compound; space group; case; functional; remark; result
Ge; Fd-3m; ordered In-for-Ge substitution (1 per 16 Ge sites), neutral Ge15In cell of symmetry F-43m, in tension along [111], other stresses relaxed; DFT (r2SCAN); -; "deformation energy ΔE at 1% strain in tension 0.8 meV atom⁻¹; deformation energy ΔE at 2.5% strain in tension 5.0 meV atom⁻¹; deformation energy ΔE at 5% strain in tension 20.0 meV atom⁻¹; deformation energy ΔE at 7.5% strain in tension 44.2 meV atom⁻¹; deformation energy ΔE at 10% strain in tension 76.2 meV atom⁻¹; deformation energy ΔE at 12.5% strain in tension 114.6 meV atom⁻¹"
monoclinic (P21/c) Hf0.5Zr0.5O2 with Mg on 6.25% of the cation sites and compensating vacancies on 3.12% of the O sites; -; clamped to the polar phase's (111) plane at -2% biaxial strain, in its own lowest orientation, one quasi-random Hf15Zr15Mg2O62 cell; r²SCAN+rVV10; the monoclinic phase is strongly distorted; "effective coordination of Mg atoms 5.2; average bond length of Mg 2.083 Å; effective coordination of Hf atoms 6.3; average bond length of Hf 2.110 Å; effective coordination of Zr atoms 6.4; average bond length of Zr 2.128 Å"
clean Mo(110); -; "band of the skeletal bend at N bonded to two C and two Mo (mixed with the Mo-N stretch of N bonded to two C and two Mo; the lower in wavenumber of 2 such; one mode per cell) at the reacting site after the step NMe2* → MeN=CH2* + H* (earlier: NMe2 is adsorbed alone), 1.1 nm² cell"; r²SCAN+rVV10; "not checked against measurements; the product may have lower forms"; integrated IR absorption intensity per cell, polarised along the surface normal 0.4 km/mol
rhombohedral Sb2Te3; -; Ag_Sb center, in the growth that favours it most, with chemical potentials relative to the elements of -0.12 eV for Ag and -0.33 eV for Sb; r²SCAN+rVV10 with HSE06 band edges + a hydrogenic model with r²SCAN's band mass; "an unsure finite-size correction; not checked against measurements"; "defect formation energy of the 0 charge state for EF at the valence band edge 0.14 eV; defect formation energy of the -1 charge state for EF at the valence band edge 0.14 eV"
SnF4(001) facet; -; reaction Sn(NMe2)4* → Sn vacancy + Sn(NMe2)4(g) at a top Sn atom (originally bonded to 6 F), 1.65 nm² cell; r²SCAN+rVV10; "not checked against measurements; a state may be metastable"; desorption energy of the etching product 4.65 eV
monoclinic HfO2; P21/c; Be on Hf's site, charge -1, spin 1/2, about C1 symmetry, nucleus: Hf with 7 O at 2.02 to 2.25 Å, 4.23 Å from the atom with the most spin; DD-PBE0 on HSE06 geometries; "this charge is never the stable one; the isotropic part lacks core polarization"; "Hf-177 isotropic HFCC 30.7 MHz; dipolar ¹⁷⁷Hf hyperfine coupling constant T (A∥ = a_iso + 2T) 5.08 MHz"
Al adatom adsorbed above the outer S atomic plane of free-standing monolayer Janus 2H-WSSe; -; -; dielectric-dependent range-separated hybrid r²SCAN; "a shallow level, mostly set by the cell's size; depends on the cell's size; such values missed their lab check"; "(+1/0) thermodynamic transition level above the valence band edge 1.97 eV; (+1/0) thermodynamic transition level below the conduction band edge 0.79 eV; (+1/0) charge transition level relative to the vacuum level -4.14 eV"
wurtzite ZnO; P63mc; Mn on Zn's site, neutral, 5 unpaired electrons, 1e20 defects/cm³, averaged over directions; HSE06 (partly with r²SCAN force constants) + T-matrix and Boltzmann transport; "the same calculation in r2SCAN missed its lab check; leaves out scattering by the defect's spin or reorientation"; "κL (300 K, boundary MFP 20 nm) 10.8 W/(m K); κL (300 K, boundary MFP 100 nm) 22.0 W/(m K); κL (300 K, boundary MFP 1000 nm) 38.2 W/(m K)"
Si–Si bond-breaking reaction of OH⁻ with SiH3-SiH3, a cluster model for silicon, in water; -; 6 further explicit waters, etchant at 1 mol/L, associative path; ωB97M-V/C-PCM//B3LYP-D4; this method missed its lab check; ΔG of the product complex vs. separated reactants (25 °C) -79.1 kJ mol⁻¹
alpha-GaN; -; (Fe_Ga–Si_Ga) defect complex, charge 0, C1 symmetry, local vibrational mode: the highest of 8, mainly a stretch of N-Si; DFT (r2SCAN); -; "fraction of the mode's kinetic energy on one N atom 1.74 Å from the defect Si atom 0.68; fraction of the mode's kinetic energy localized on the defect's Si atom 0.25; vibration angle of the defect's Si atom with respect to the c-axis 70 deg"
the reaction Cu(cyclo[CCHCHCHCH])(P(CH3)3)* → Cu(P(CH3)3)* + cyclo[CCHCHCHCH]* on Al-terminated θ-CuAl2(001); -; -; optB88-vdW//rev-vdW-DF2; "the same calculation in rev-vdW-DF2 missed its lab check; no saddle, as the path falls straight to the products"; peak energy of the proposed reaction pathway with respect to the adsorbed reactant 0.09 eV
α-SiO2 (cristobalite) (101) functionalized with 4.9 NH2 groups per nm²; -; "etch step (*O)SiF3 + HCl(g) → *OH + SiClF3(g) (HCl breaking the last Si-O back bond; once the site has reacted with 2 HF), 1.63 nm² cell"; transition-state theory on RPBE//r²SCAN+rVV10; "r2SCAN+rVV10 missed its lab check on barriers; a higher saddle may lie on the way; a proton is already shared or passed in the adsorbed state; the surface is metastable, as it has a lower form"; "common logarithm of the rate coefficient in s⁻¹ for crossing the barrier from the adsorbed state at 25 °C -17.6; common logarithm of the rate coefficient in s⁻¹ for crossing the barrier from the adsorbed state at 250 °C -4.5; common logarithm of the rate coefficient in s⁻¹ for crossing the barrier from the adsorbed state at 600 °C 2.5"
low-density a-InGaZnO4 model with ρ = 4.75 g·cm⁻³; -; O atom (of those within 4 Å) whose 1s level changes most at an O vacancy (charge 0); r²SCAN with half a core hole; "such values missed their lab check; a learned potential made the glass; some sites aren't minima in HSE06; some sites include a lasting rearrangement of the glass"; "O K-edge XAS onset energy averaged over the 6 sites coordinated by 1 In, 1 Ga and 1 Zn (at a cross section of 0.25 Mb, broadened by 1 eV, aligned to the experimental ZnO peak) 531.08 eV; O K-edge XAS centroid (528–548 eV, 1 eV broadening, calibrated to the measured ZnO peak, averaged over 32 sites) 538.60 eV; centre of gravity of the oxygen K-edge X-ray absorption from 528 to 548 eV, with 1 eV broadening and the energy scale set by the measured ZnO peak, smallest of 32 site values 538.07 eV; spectral centre of mass of the O K-edge absorption (528 to 548 eV, 1 eV smearing, calibrated using the measured peak of ZnO, maximum among 32 sites) 539.23 eV; O K-edge NEXAFS centroid variability between sites (1 SD, n = 32) 0.26 eV; O K-edge XAS centroid (528–548 eV, 1 eV broadening, calibrated to the measured ZnO peak), averaged over the 5 sites bonded to 2 In and 1 Ga 538.75 eV"
hydrogen-terminated Si(001)-2×1 surface with SB steps in the rebonded configuration; -; reaction H* + H* → H2(g) (recombinative desorption) at the two atoms of the upper terrace's last dimer (Si-H and Ge-H), 4.73 nm² cell; HSE06-D3(BJ)//r²SCAN+rVV10 with a ωB97M-V cluster correction; not checked against measurements; "reaction energy with products at infinite separation 1.93 eV; ΔE_rxn (adsorbed products, before desorption) 1.86 eV; energy required to desorb the gaseous product 0.07 eV"
6-cation-layer rutile (P42/mnm) TiO2(110) slab in vacuum; -; 2×1 cell, bare, doped with 2 La for Ti and 1 O vacancy per 38 Å² cell, dopants in the middle layers; r²SCAN on r²SCAN+rVV10 geometries; not checked against measurements; "solution energy (taking up hexagonal La2O3 and giving off rutile TiO2) 0.543 eV per La; doping-induced change in vacuum-level offset (absolute value) 0.53 eV"
Si/Nb(110) (single adatom); -; -; transition-state theory on PBEsol with r²SCAN+rVV10's prefactor; the same calculation in r2SCAN+rVV10 missed its lab check on barriers; "k_hop per path along the easiest direction (T = 25 °C) 3500 s⁻¹; k_hop per path along the easiest direction (T = 100 °C) 240000 s⁻¹; k_hop per path along the easiest direction (T = 250 °C) 3e+07 s⁻¹; k_hop per path along the easiest direction (T = 400 °C) 4.4e+08 s⁻¹"